Computed values

4H-silicon carbide, missing Si atom (v_Si), 4H polytype, charge -2, spin 1, on the quasi-cubic site of Si, about Cs symmetry, nucleus: C with 3 Si at 1.83 Å, with the most spin | HSE06 (remark: not fully relaxed) | smallest-magnitude principal value of the ¹³C hyperfine tensor: 34.7 MHz | ¹³C hyperfine tensor eigenvalue with the second-largest absolute value: 35.2 MHz | ¹³C hyperfine principal value Azz (largest in magnitude): 112 MHz | core-polarization contribution to the ¹³C isotropic hyperfine coupling constant: -29.4 MHz